Relaxed structures from a DFT study of a P vacancy near the interface of Al2O3 on In-terminated InP(001)

They can include metastable forms and reference structures, such as a clean host or a free molecule. Learned potentials proposed many of the starting structures, and made any amorphous part.

A periodic cell (Al58H2In56O98P47, charge +2, net moment 1 μB), relaxed in r2SCAN:
261
Lattice="11.8136 0 0 0 11.8136 0 0.3338 0.4991 31.6408" pbc="T T T"
In 0.521 0.126 0.047
In 2.74 3.288 0.109
In 11.522 6.21 0.114
O 7.859 10.844 0.102
In 6.02 0.015 0.405
In 8.913 9.208 0.807
In 2.923 9.056 0.997
P 4.559 4.708 1.454
P 10.18 4.608 1.603
P 7.395 1.746 1.667
P 1.599 1.725 1.812
P 7.323 7.492 1.761
P 10.643 10.748 1.809
P 1.344 7.328 1.877
P 4.526 10.625 2.048
In 11.521 2.914 2.876
In 3.361 6.272 2.99
In 5.914 3.265 3.111
In 8.938 0.254 3.152
In 8.829 6.071 3.234
In 0.05 9.114 3.296
In 2.978 0.32 3.416
In 5.997 9.007 3.355
P 4.516 1.831 4.728
P 7.362 4.644 4.721
P 10.363 7.567 4.683
P 7.496 10.582 4.691
P 10.332 1.745 4.752
P 4.447 7.601 4.821
P 1.53 10.562 4.784
In 5.982 0.262 6.179
In 11.848 0.254 6.209
In 8.843 3.21 6.213
In 3.001 3.271 6.214
In 8.928 9.103 6.212
In 5.974 6.125 6.262
In 2.987 9.133 6.274
In 11.701 6.298 6.408
P 1.521 1.755 7.645
P 7.433 1.706 7.7
P 10.355 4.634 7.708
P 4.472 4.69 7.718
P 1.546 7.632 7.736
P 7.44 7.646 7.683
P 4.509 10.604 7.674
P 10.39 10.581 7.68
In 8.918 0.234 9.189
In 3.013 0.268 9.154
In 5.957 3.185 9.189
In 11.874 3.18 9.2
In 3.014 6.138 9.227
In 8.899 6.178 9.198
In 5.961 9.118 9.186
In 11.841 9.13 9.21
P 4.469 1.731 10.644
P 7.433 4.686 10.639
P 1.519 10.615 10.629
P 10.398 1.705 10.653
P 1.5 4.693 10.655
P 4.501 7.62 10.65
P 10.396 7.622 10.663
P 7.442 10.577 10.65
In 5.985 0.275 12.123
In 2.986 3.218 12.12
In 8.936 3.223 12.116
In 2.968 9.082 12.081
In 8.905 9.091 12.144
In 11.857 0.236 12.184
In 5.985 6.16 12.17
In 11.857 6.15 12.189
P 4.468 10.555 13.477
P 1.498 1.79 13.599
P 7.46 1.778 13.572
P 4.481 4.665 13.589
P 10.395 4.652 13.647
P 1.518 7.656 13.629
P 10.349 10.561 13.626
P 7.496 7.594 13.652
In 3.035 0.257 14.919
In 5.991 9.182 14.983
In 8.915 0.309 15.085
In 5.941 3.187 15.091
In 3.002 6.132 15.063
In 11.765 9.038 15.143
In 11.837 3.197 15.204
In 8.951 6.084 15.196
P 4.611 7.595 16.443
P 1.417 10.746 16.368
P 4.637 1.476 16.453
P 7.283 10.776 16.473
P 7.428 4.578 16.648
P 1.566 4.708 16.596
P 10.404 1.649 16.674
P 10.492 7.456 16.75
In 2.974 9.126 17.461
In 8.818 9.127 17.558
In 3.036 2.933 17.661
In 6.319 6.438 17.971
In 0.332 0.414 18.196
In 8.835 2.987 18.191
O 1.476 7.964 18.35
In 6.029 0.347 18.475
In 0.486 6.165 18.477
O 7.284 8.12 18.602
O 1.488 2.03 18.776
O 7.76 1.401 19.152
O 4.425 3.312 19.151
H 9.598 4.077 19.295
O 2.637 10.163 19.305
O 8.587 10.252 19.367
O 3.327 5.98 19.661
Al 1.275 9.004 19.742
O 4.284 0.68 19.754
O 5.597 10.249 19.802
O 0.665 4.59 19.912
Al 7.105 9.301 19.925
Al 4.557 4.82 19.993
O 6.032 5.825 19.965
O 11.373 9.337 19.976
O 11.513 11.782 20.116
Al 1.081 2.91 20.237
Al 10.064 10.663 20.331
Al 3.939 10.844 20.323
O 11.699 6.944 20.625
Al 4.339 2.227 20.744
Al 7.92 1.414 20.966
O 11.366 2.464 21.003
O 6.208 2.168 21.131
Al 3.036 6.799 21.139
O 2.228 8.324 21.088
O 2.556 2.921 21.221
O 9.487 0.452 21.345
Al 0.398 5.49 21.398
O 7.112 8.238 21.389
Al 6.154 6.715 21.536
Al 10.92 8.336 21.491
O 4.708 4.012 21.582
O 9.528 9.556 21.619
O 8.484 3.058 21.701
Al 11.329 0.799 21.807
O 3.145 10.638 21.987
Al 10.211 3.254 22.129
Al 6.647 3.673 22.123
O 2.063 5.639 22.137
O 4.489 6.896 22.135
O 7.255 11.948 22.15
O 4.225 1.168 22.346
O 10.873 4.883 22.398
O 1.198 0.896 22.55
Al 3.02 4.062 22.583
O 6.869 5.439 22.552
O 9.813 7.385 22.626
Al 2.12 9.245 22.618
Al 8.424 8.573 22.683
O 0.298 9.06 22.666
Al 5.901 1.069 22.812
Al 8.9 11.517 23.018
Al 2.811 12.119 22.995
O 10.795 11.476 23.236
O 10.92 2.294 23.446
O 6.437 2.68 23.58
Al 10.189 6.017 23.637
O 1.562 3.713 23.759
O 2.84 8.09 23.784
Al 0.982 2.032 23.95
O 4.097 4.727 23.872
O 8.495 9.984 23.873
Al 3.774 6.547 23.962
O 7.561 7.707 24.03
Al 11.728 10.219 23.972
O 8.748 1.113 24.173
Al 7.16 6.019 24.247
O 1.743 10.324 24.238
O 8.875 5.194 24.448
O 2.739 1.206 24.549
O 6.071 0.441 24.599
O 11.666 6.356 24.585
Al 7.248 1.747 24.816
Al 1.129 5.096 24.854
O 5.274 6.833 24.85
Al 10.229 1.626 25.088
Al 2.36 8.963 25.248
Al 8.133 8.955 25.296
O 12.016 1.435 25.417
Al 4.989 4.519 25.373
O 6.724 4.753 25.42
O 2.563 5.944 25.383
O 10.954 9.558 25.409
O 6.326 9.568 25.597
O 9.4 7.594 25.759
Al 8.452 4.127 25.884
Al 11.322 7.759 25.859
Al 3.658 1.367 26.049
O 10.141 3.302 25.982
Al 5.377 8.158 26.032
O 4.569 2.938 26.136
Al 6.045 11.241 26.057
O 7.751 2.501 26.277
O 0.998 4.27 26.445
O 1.206 8.308 26.389
O 3.698 8.732 26.361
O 9.693 0.468 26.507
O 4.533 11.795 26.766
O 8.555 9.719 26.916
Al 10.23 10.512 26.872
Al 0.731 0.957 26.979
O 4.461 5.302 27
Al 2.587 5.07 27.119
Al 11.374 3.568 27.219
O 11.059 6.519 27.179
Al 9.297 6.635 27.225
O 6.528 7.457 27.248
O 12.035 11.16 27.228
O 2.366 1.417 27.308
O 8.607 5.041 27.428
O 6.903 12.076 27.42
Al 8.383 1.29 27.6
Al 2.576 8.063 27.735
Al 4.777 3.629 27.886
O 11.541 1.982 28.058
O 1.912 6.401 28.102
Al 5.517 6.317 28.246
Al 7.65 8.839 28.266
O 3.034 3.778 28.382
O 10.795 9.406 28.416
Al 12.068 6.113 28.517
O 4.132 7.535 28.549
Al 5.352 12.156 28.523
O 4.859 2.064 28.637
O 6.116 4.62 28.645
O 8.829 7.454 28.666
O 6.107 9.685 28.681
Al 0.407 10.329 28.74
O 8.526 2.675 28.817
O 11.624 4.417 28.807
Al 3.046 1.897 28.924
Al 7.843 4.264 28.873
O 1.994 9.5 28.855
O 9.189 12.113 29.047
Al 10.668 1.162 29.392
O 3.656 11.935 29.358
Al 5.158 8.543 29.573
Al 10.023 8.365 29.667
O 11.494 7.101 29.78
O 8.493 9.521 29.807
O 6.108 7.085 29.923
O 11.813 11.675 29.884
Al 3.003 10.481 29.973
Al 8.003 11.188 29.975
O 6.414 12.027 30.012
Al 0.538 3.466 30.126
O 1.754 2.157 30.177
O 8.12 4.858 30.574
O 10.917 2.425 30.713
O 4.154 9.353 30.73
H 4.351 2.951 30.907
O 1.242 4.717 31.174
O 10.373 8.355 31.44
O 2.097 10.802 31.452
In 9.238 3.433 31.621
In 6.855 6.244 31.608

A periodic cell (Al58H2In56O98P47, charge +3), relaxed in r2SCAN:
261
Lattice="11.8136 0 0 0 11.8136 0 0.3338 0.4991 31.6408" pbc="T T T"
In 0.458 0.12 0.041
In 6.519 5.736 0.006
O 7.51 10.618 0.038
In 2.68 3.232 0.117
In 11.485 6.074 0.136
In 5.844 11.799 0.366
In 8.819 9.136 0.592
In 2.845 9.049 0.96
P 4.525 4.67 1.403
P 9.985 4.471 1.454
P 7.321 1.677 1.571
P 10.531 10.69 1.675
P 1.522 1.706 1.822
P 1.311 7.276 1.845
P 7.303 7.464 1.757
P 4.428 10.595 2.063
In 11.338 2.853 2.743
In 3.425 6.349 2.861
In 5.914 3.246 3.044
In 8.88 0.206 3.066
In 8.819 5.989 3.154
In 11.777 9.086 3.194
In 5.959 8.983 3.311
In 2.873 0.271 3.415
P 10.29 7.55 4.612
P 7.466 10.544 4.635
P 4.524 1.744 4.655
P 10.276 1.681 4.697
P 7.347 4.591 4.677
P 1.441 10.488 4.742
P 4.423 7.56 4.801
In 5.983 0.18 6.152
In 11.777 0.182 6.158
In 8.802 3.141 6.175
In 5.98 6.08 6.207
In 2.932 9.089 6.232
In 8.875 9.078 6.174
In 3.314 2.866 6.529
In 11.513 6.41 6.469
P 4.466 10.551 7.631
P 1.457 1.651 7.657
P 7.398 1.655 7.681
P 10.326 4.578 7.662
P 4.495 4.676 7.737
P 1.509 7.585 7.713
P 7.418 7.598 7.655
P 10.348 10.528 7.667
In 2.991 0.173 9.18
In 8.887 0.191 9.181
In 5.975 3.136 9.226
In 11.846 3.159 9.199
In 2.959 6.088 9.231
In 8.887 6.134 9.18
In 5.929 9.075 9.151
In 11.803 9.083 9.213
P 4.449 1.673 10.633
P 10.38 1.665 10.627
P 7.457 4.641 10.63
P 4.475 7.571 10.608
P 1.495 10.54 10.631
P 7.404 10.53 10.619
P 1.482 4.632 10.66
P 10.369 7.568 10.668
In 5.974 0.224 12.127
In 2.97 3.151 12.13
In 8.944 3.18 12.133
In 5.994 6.133 12.118
In 2.955 9.012 12.08
In 8.864 9.062 12.138
In 11.842 0.193 12.165
In 11.844 6.093 12.201
P 4.527 4.613 13.522
P 4.456 10.49 13.464
P 1.481 1.722 13.601
P 7.459 1.726 13.56
P 1.498 7.609 13.632
P 7.439 7.572 13.636
P 10.308 10.554 13.585
P 10.39 4.609 13.67
In 3.011 11.977 14.915
In 3.104 6.124 14.97
In 5.964 9.154 15.025
In 8.943 0.322 15.126
In 5.969 3.162 15.078
In 11.646 8.977 15.1
In 11.71 3.021 15.225
In 8.954 6.121 15.18
P 1.363 10.649 16.333
P 4.747 1.315 16.379
P 1.814 4.405 16.355
P 4.563 7.576 16.523
P 7.322 10.721 16.482
P 7.471 4.544 16.624
P 10.509 7.415 16.735
P 10.501 1.45 16.784
In 2.884 9.104 17.559
In 8.879 9.097 17.581
In 3.162 2.655 17.655
In 6.401 6.423 17.923
In 8.936 2.913 18.132
In 1.532 5.728 18.369
O 1.425 7.778 18.389
In 6.12 12.101 18.454
O 7.312 8.103 18.627
In 0.95 11.766 18.597
O 1.569 1.937 18.853
O 4.422 3.346 19.148
O 7.772 1.403 19.171
O 2.645 10.422 19.195
H 9.553 4.021 19.307
O 8.553 10.266 19.406
O 3.297 5.987 19.664
O 4.369 0.743 19.752
O 5.582 10.239 19.799
O 0.736 4.607 19.947
O 6.007 5.894 19.948
Al 0.814 8.369 19.89
Al 7.093 9.304 19.917
Al 4.596 4.835 19.985
O 11.126 9.253 19.966
Al 1.12 2.888 20.266
Al 3.961 10.912 20.293
O 11.587 11.678 20.287
Al 10.007 10.721 20.361
Al 4.389 2.264 20.759
O 11.801 7.105 20.88
Al 7.939 1.457 20.969
O 11.395 2.484 21.014
O 2.256 8.394 20.983
O 6.239 2.227 21.162
O 2.595 2.947 21.248
Al 3.072 6.873 21.168
O 9.51 0.521 21.353
Al 0.432 5.53 21.415
O 7.112 8.288 21.424
Al 6.184 6.75 21.522
O 4.733 4.071 21.579
Al 10.794 8.459 21.647
O 8.504 3.108 21.719
O 9.467 9.731 21.772
Al 11.339 0.827 21.852
O 3.159 10.707 21.953
Al 10.232 3.294 22.117
Al 6.707 3.715 22.144
O 2.112 5.692 22.13
O 4.525 6.956 22.122
O 7.276 11.992 22.165
O 4.257 1.212 22.362
O 10.868 4.947 22.363
Al 2.119 9.332 22.531
O 1.209 0.943 22.575
Al 3.053 4.101 22.589
O 6.907 5.492 22.554
O 0.295 9.197 22.644
O 9.726 7.464 22.683
Al 5.934 1.128 22.827
Al 8.333 8.67 22.768
Al 8.905 11.534 23.036
Al 2.83 12.173 23.004
O 10.787 11.57 23.325
O 10.931 2.363 23.458
O 6.476 2.741 23.609
Al 10.198 6.065 23.625
O 1.561 3.782 23.742
O 2.825 8.148 23.707
O 4.113 4.796 23.862
Al 3.758 6.604 23.947
Al 0.995 2.096 23.956
O 8.442 10.053 23.976
Al 11.772 10.323 23.999
O 7.518 7.764 24.116
O 8.746 1.156 24.204
Al 7.217 6.048 24.248
O 1.788 10.409 24.214
O 2.748 1.306 24.54
O 8.905 5.232 24.453
O 6.073 0.507 24.609
O 11.676 6.422 24.554
Al 1.126 5.153 24.84
Al 7.26 1.8 24.856
O 5.243 6.846 24.888
Al 10.24 1.647 25.087
Al 2.384 9.018 25.192
O 12.025 1.485 25.421
Al 5 4.685 25.381
O 6.752 4.816 25.438
O 2.56 6.007 25.356
Al 8.131 8.999 25.38
O 10.973 9.603 25.394
O 6.324 9.635 25.682
O 9.426 7.636 25.793
Al 8.471 4.155 25.889
Al 11.356 7.818 25.864
Al 3.65 1.503 26.04
O 10.144 3.327 25.989
Al 5.398 8.194 26.044
O 4.543 3.087 26.131
Al 6.013 11.318 26.055
O 7.751 2.542 26.346
O 3.721 8.796 26.304
O 1.002 4.334 26.435
O 1.242 8.375 26.351
O 9.694 0.497 26.555
O 4.516 11.919 26.761
Al 10.265 10.532 26.869
Al 0.738 1 26.98
O 4.453 5.441 27.023
O 8.602 9.739 26.986
Al 2.592 5.153 27.091
Al 11.394 3.588 27.21
O 11.133 6.54 27.162
Al 9.38 6.636 27.23
O 12.056 11.196 27.204
O 2.353 1.529 27.293
O 6.573 7.559 27.304
O 8.639 5.066 27.425
O 6.871 12.116 27.434
Al 8.362 1.301 27.658
Al 2.625 8.159 27.709
Al 4.745 3.761 27.876
O 11.515 1.993 28.058
O 1.979 6.493 28.084
Al 5.519 6.428 28.286
Al 7.823 8.791 28.34
O 10.896 9.344 28.35
O 3.005 3.886 28.378
Al 5.309 0.531 28.5
Al 0.331 6.132 28.507
O 4.219 7.745 28.528
O 4.82 2.208 28.621
O 6.098 4.721 28.625
O 8.935 7.41 28.707
Al 0.458 10.325 28.692
O 11.63 4.444 28.793
O 2.063 9.573 28.816
Al 3.013 2.007 28.915
Al 7.806 4.38 28.855
O 8.453 2.752 28.97
O 6.458 9.759 29.015
O 9.079 12.133 29.106
O 3.637 12.04 29.326
Al 10.656 1.066 29.354
Al 10.184 8.322 29.685
Al 5.26 8.641 29.653
O 11.631 7.119 29.786
O 11.813 11.627 29.847
O 8.764 9.526 29.869
Al 7.767 11.044 29.878
O 6.093 7.115 29.971
Al 3.027 10.573 29.954
O 6.338 12.195 29.967
Al 0.466 3.448 30.122
O 1.716 2.182 30.158
O 8.084 4.922 30.55
O 10.881 2.343 30.665
O 4.202 9.483 30.726
H 4.296 2.871 30.937
In 8.973 3.152 31.246
O 1.192 4.678 31.183
O 2.085 10.841 31.417
O 10.41 8.217 31.485

A periodic cell (Al58H2In56O98P47, charge +3), relaxed in r2SCAN:
261
Lattice="11.8136 0 0 0 11.8136 0 0.3338 0.4991 31.6408" pbc="T T T"
O 7.515 10.628 0.028
In 2.678 3.153 0.101
In 11.645 6.139 0.118
In 8.963 3.003 0.169
In 5.909 0.088 0.295
In 8.818 9.111 0.556
In 2.861 9.104 0.877
P 4.528 4.6 1.402
P 7.364 1.695 1.653
P 10.258 4.63 1.691
P 7.28 7.413 1.679
P 10.516 10.669 1.668
P 1.507 1.635 1.8
P 1.388 7.332 1.849
P 4.474 10.632 1.972
In 3.491 6.351 2.826
In 11.442 2.792 2.887
In 8.89 0.165 3.099
In 5.906 3.222 3.1
In 8.775 6.059 3.21
In 5.961 8.985 3.238
In 11.788 9.101 3.188
In 2.899 0.231 3.383
P 10.295 7.584 4.629
P 7.448 10.515 4.636
P 4.501 1.722 4.671
P 7.345 4.596 4.7
P 1.456 10.484 4.743
P 10.265 1.642 4.756
P 4.449 7.572 4.777
In 5.974 0.163 6.157
In 11.8 0.157 6.193
In 8.798 3.146 6.203
In 5.975 6.093 6.22
In 2.941 9.074 6.226
In 8.866 9.084 6.196
In 3.304 2.858 6.543
In 11.507 6.411 6.475
P 4.461 10.54 7.639
P 1.456 1.647 7.681
P 7.387 1.647 7.684
P 10.327 4.581 7.675
P 4.487 4.676 7.737
P 1.509 7.582 7.712
P 7.417 7.597 7.672
P 10.345 10.522 7.688
In 2.992 0.164 9.196
In 8.882 0.193 9.194
In 5.967 3.134 9.231
In 11.842 3.158 9.217
In 2.953 6.085 9.238
In 8.884 6.133 9.196
In 5.924 9.074 9.166
In 11.803 9.074 9.226
P 4.445 1.672 10.642
P 10.372 1.667 10.639
P 7.45 4.637 10.635
P 4.466 7.569 10.615
P 1.489 10.536 10.642
P 7.398 10.533 10.63
P 1.477 4.634 10.671
P 10.366 7.566 10.681
In 5.969 0.225 12.143
In 2.964 3.15 12.14
In 8.937 3.181 12.147
In 5.987 6.133 12.123
In 2.949 9.008 12.094
In 8.856 9.063 12.149
In 11.834 0.192 12.175
In 11.837 6.092 12.217
P 4.52 4.614 13.525
P 4.447 10.49 13.474
P 1.471 1.724 13.608
P 7.452 1.729 13.572
P 1.489 7.61 13.645
P 7.427 7.574 13.64
P 10.299 10.557 13.593
P 10.379 4.612 13.683
In 2.996 11.976 14.925
In 3.098 6.123 14.977
In 5.955 9.155 15.038
In 8.937 0.325 15.14
In 5.959 3.168 15.086
In 11.632 8.979 15.111
In 11.704 3.026 15.238
In 8.938 6.125 15.191
P 1.342 10.656 16.341
P 4.74 1.315 16.376
P 1.817 4.4 16.361
P 4.548 7.579 16.533
P 7.316 10.721 16.49
P 7.454 4.552 16.635
P 10.493 7.417 16.743
P 10.493 1.457 16.794
In 2.861 9.105 17.563
In 8.87 9.099 17.601
In 3.158 2.643 17.665
In 6.385 6.429 17.941
In 8.926 2.922 18.139
In 1.556 5.729 18.374
O 1.395 7.776 18.381
In 6.108 0.291 18.455
O 7.293 8.113 18.636
In 0.935 11.767 18.617
O 1.57 1.932 18.868
O 7.762 1.406 19.161
O 4.399 3.362 19.158
O 2.636 10.43 19.186
H 9.54 4.042 19.303
O 8.536 10.269 19.423
O 4.344 0.755 19.729
O 3.3 6.013 19.683
O 5.567 10.252 19.8
O 0.74 4.608 19.936
Al 0.769 8.35 19.884
Al 7.074 9.313 19.93
Al 4.585 4.846 20
O 5.994 5.906 19.968
O 11.081 9.241 19.971
Al 1.117 2.891 20.275
Al 3.945 10.926 20.287
O 11.578 11.663 20.309
Al 9.988 10.725 20.38
Al 4.362 2.266 20.759
O 11.765 7.096 20.881
Al 7.923 1.449 20.96
O 11.372 2.487 20.977
O 2.218 8.392 20.968
O 6.215 2.214 21.145
Al 3.07 6.893 21.195
O 9.492 0.519 21.346
O 2.587 2.975 21.268
Al 0.435 5.529 21.403
O 7.101 8.293 21.431
Al 6.173 6.759 21.547
O 4.734 4.078 21.593
Al 10.757 8.45 21.65
O 8.482 3.105 21.701
O 9.44 9.741 21.806
Al 11.313 0.848 21.862
O 3.131 10.704 21.932
Al 10.212 3.295 22.085
Al 6.678 3.704 22.13
O 2.101 5.701 22.125
O 7.252 11.969 22.134
O 4.522 7 22.157
O 4.231 1.186 22.336
O 10.869 4.937 22.337
O 6.913 5.48 22.545
Al 2.073 9.343 22.498
O 1.192 0.962 22.557
Al 3.057 4.138 22.614
O 0.254 9.195 22.637
O 9.703 7.452 22.698
Al 5.908 1.107 22.795
Al 8.302 8.662 22.795
Al 8.866 11.505 23.034
Al 2.797 12.161 22.999
O 10.746 11.583 23.336
O 10.927 2.349 23.411
O 6.439 2.724 23.586
Al 10.228 6.044 23.606
O 2.755 8.163 23.696
O 1.569 3.803 23.776
O 4.125 4.876 23.865
Al 1.004 2.108 23.951
Al 3.753 6.677 24.009
O 8.371 10.032 24.01
Al 11.723 10.327 23.983
O 7.463 7.727 24.106
O 8.721 1.159 24.162
Al 7.331 6 24.213
O 1.737 10.469 24.151
O 8.948 5.177 24.421
O 2.738 1.337 24.514
O 6.056 0.468 24.559
O 11.685 6.407 24.551
Al 7.229 1.78 24.819
Al 1.142 5.157 24.894
Al 10.241 1.625 25.03
O 5.109 6.907 25.102
Al 2.309 9.097 25.139
O 12.022 1.49 25.402
Al 5.002 4.804 25.406
O 6.772 4.858 25.436
O 2.581 5.996 25.431
Al 8.036 8.948 25.419
O 10.948 9.592 25.381
O 9.395 7.589 25.785
Al 11.319 7.81 25.835
O 6.262 9.583 25.8
O 10.155 3.308 25.941
Al 8.489 4.119 25.882
Al 3.618 1.558 26.02
Al 5.945 11.293 26.008
O 4.524 3.144 26.12
O 7.726 2.52 26.302
Al 5.25 8.222 26.33
O 1.202 8.365 26.286
O 3.609 9.031 26.257
O 9.693 0.462 26.471
O 0.999 4.366 26.495
O 4.481 11.968 26.721
Al 10.261 10.524 26.865
Al 0.69 1.046 26.995
O 8.619 9.699 26.997
Al 2.634 5.172 27.149
O 4.529 5.424 27.128
Al 11.345 3.637 27.219
Al 9.376 6.613 27.247
O 11.142 6.569 27.163
O 12.035 11.226 27.193
O 2.322 1.574 27.282
O 6.77 7.494 27.335
O 8.736 4.997 27.438
O 6.832 12.084 27.362
Al 8.366 1.194 27.54
Al 2.566 8.254 27.609
Al 4.807 3.737 27.875
O 11.496 2.061 28.073
O 2.044 6.563 28.105
Al 5.73 6.311 28.235
O 4.415 7.877 28.153
Al 5.3 0.525 28.449
O 3.052 3.898 28.419
Al 7.902 8.74 28.356
O 10.896 9.374 28.381
Al 0.373 6.178 28.484
O 4.827 2.195 28.625
O 6.289 4.582 28.577
Al 0.383 10.446 28.735
O 8.813 2.591 28.758
O 11.636 4.507 28.807
O 9.012 7.364 28.765
O 1.99 9.614 28.765
Al 3.012 2.015 28.893
Al 8.002 4.158 28.866
O 9.024 11.999 29.003
O 6.53 9.68 29.058
Al 10.374 1.321 29.33
O 3.628 12.035 29.283
Al 5.263 8.589 29.557
Al 10.25 8.311 29.714
O 11.729 7.169 29.784
O 11.649 11.796 29.814
O 8.802 9.469 29.942
Al 3.002 10.563 29.874
Al 7.77 10.99 29.866
O 6.332 12.15 29.912
O 5.922 6.98 29.951
Al 0.475 3.487 30.107
O 1.74 2.225 30.167
O 8.153 4.755 30.579
O 4.13 9.387 30.595
O 10.857 2.481 30.734
H 4.357 2.734 31.059
O 1.226 4.697 31.19
O 2.039 10.846 31.326
O 10.476 8.187 31.526
In 0.712 0.626 31.605
In 6.822 6.117 31.584
